## Ir2CoZn (R3m), (11-20) surface, 6.7 Å film
DFT-HSE06 results
net moment: 0.75 μB per atom

## B2Mn2Y (I4/mmm, #139)
DFT-PBEsol results
net moment: 0.32 μB per atom

## NiFe<sub>2</sub>Se<sub>4</sub> (C2/m, #12)
N12 results
net moment: 0.15 μB per atom

## RuNi<sub>5</sub>(0 1 0) surface (Pmmn, #59), film 3.7 angstroms in thickness
DFT-r2SCAN results
net moment: 1.05 μB per atom

## perovskite InCrO<sub>3</sub>(1 0 0) surface, film 8.0 angstroms in thickness
DFT-PBEsol results
remark: not the ground state
net moment: 0.59 μB per atom

## YFeB (P4/nmm, #129)
DFT-PBEsol results
net moment: 0.27 μB per atom

## IrCo<sub>2</sub>NiGa<sub>4</sub> (R-3m, #166)
vdW-DF-C09 results
net moment: 0.16 μB per atom

## Ba4TiCoO8 (Cmmm)
DFT-HSE06 results
net moment: 0.07 μB per atom

## CrPd<sub>8</sub>(1 0 0) surface (I4/mmm, #139), film 8.2 angstroms in thickness
HSE03 results
remark: not the ground state
net moment: 0.19 μB per atom

## IrCo<sub>6</sub>Ni<sub>5</sub>(0 0 1) surface (Immm, #71), film 15.7 angstroms in thickness
DFT-r2SCAN results
net moment: 1.34 μB per atom

## BaSrLa2CoTe2O12 (R3)
r2SCAN+rVV10 results
net moment: 0.16 μB per atom

## MnSn (P6/mmm, #191)
optB86b-vdW results
net moment: 1.12 μB per atom

## NiAu(0 0 1) surface (P4/nmm, #129), film 13.9 angstroms in thickness
optPBE-vdW results
net moment: 0.23 μB per atom

## MoMnGaC(11-20) surface (P-3m1, #164), film 7.4 angstroms in thickness
DFT-r2SCAN results
net moment: 0.74 μB per atom

## Mn<sub>3</sub>Pt(3 1 1) surface (Pm-3m, #221), film 6.5 angstroms in thickness
BEEF-vdW results
remark: doubtful
net moment: 1.09 μB per atom

## Cr<sub>3</sub>CoTe<sub>4</sub>Br<sub>4</sub> (P1, #1)
r2SCAN+rVV10 results
net moment: 0.75 μB per atom

## FePd5, (010) film, about 11 Å thick
BEEF-vdW results
net moment: 0.82 μB per atom

## CoNi2Zn (R-3m)
DFT (LDA) results
net moment: 0.57 μB per atom

## Li2NiO2, (0001) film, about 10 Å thick, with Cu for the outermost Li
DFT-PBEsol results
net moment: 0.38 μB per atom

## Mg<sub>2</sub>Sc<sub>3</sub>Ni<sub>2</sub>, (110)-oriented film, around 11 Å in thickness, indices relative to the ordered structure's axes
DFT-PBEsol results
net moment: 0.06 μB per atom

## MnSe(11-20) surface (P6<sub>3</sub>/mmc, #194), film 5.6 angstroms in thickness
DFT-r2SCAN results
remark: not the ground state
net moment: 2.29 μB per atom

## TaCrAlC (P63mc), (10-10) surface, 7.7 Å film
DFT-HSE06 results
net moment: 0.62 μB per atom

## LiTl<sub>2</sub>TiCl<sub>6</sub>(10-10) surface (R-3, #148), film 8.0 angstroms in thickness
DFT-HSE06 results
net moment: 0.10 μB per atom

## Ba<sub>2</sub>DySbO<sub>6</sub> (Fm-3m, #225)
MS1 results
net moment: 0.50 μB per atom

## TlFeS2 (C2/m), (100) surface, 5.0 Å film
DFT-r2SCAN results
net moment: 0.75 μB per atom

## SrCoGe2 (R-3m), (11-20) surface, 4.0 Å film
DFT-HSE06 results
net moment: 0.41 μB per atom

## MoBr2Cl2 (C2/m)
DFT-HSE06 results
net moment: 0.20 μB per atom

## FeZn<sub>2</sub> (I4<sub>1</sub>/amd, #141)
DFT-r2SCAN results
net moment: 0.88 μB per atom

## FeSb<sub>2</sub>F<sub>8</sub> (C2/m, #12)
DFT-r2SCAN results
net moment: 0.36 μB per atom

## Co<sub>2</sub>Ni<sub>3</sub> (I4/mmm, #139)
DFT-HSE06 results
net moment: 1.22 μB per atom

## Fe<sub>3</sub>As(10-10) surface (P6<sub>3</sub>/mmc, #194), film 4.3 angstroms in thickness
DFT (LDA) results
net moment: 1.59 μB per atom

## HfCrP (P-62m), (10-10) surface, 5.7 Å film
DFT-r2SCAN results
net moment: 0.55 μB per atom